La migration by the vacancy mechanism in Nb2N in P-31m (on Nb's site, paired with a vacancy of Nb) was studied in optB86b-vdW on r²SCAN geometries (remark: the same calculation in r2SCAN missed its lab check), where its activation energy of diffusion at a fixed vacancy concentration equals 2.73 eV.